First-principles data

bixbyite indium sesquioxide, nearest-neighbor Ga_In–Ga_In pair, charge +1, spin 1/2, on the In site with 6 O at a mean 2.18 Å and the In site with 6 O at a mean 2.19 Å, about C1 symmetry, nucleus: In with 6 O at 2.12 to 2.31 Å, 2.31 Å from the atom with the most spin by r2SCAN on HSE06 geometries (remark: the isotropic part lacks core polarization) → isotropic ¹¹⁵In hyperfine coupling a -48.4 MHz, axial ¹¹⁵In hyperfine coupling b (A∥ = a + 2b) -2.31 MHz
zinc-blende InP (F-43m), Si on In's site next to a vacancy of P, charge +1, spin 1/2, about Cs symmetry, nucleus: In with 4 P at 2.54 to 2.61 Å, 4.03 Å from the atom with the most spin, mean of 2 alike by DD-PBE0 on HSE06 geometries (remark: the isotropic part lacks core polarization) → isotropic ¹¹⁵In hyperfine coupling a 173 MHz, axial ¹¹⁵In hyperfine coupling b (A∥ = a + 2b) 14.1 MHz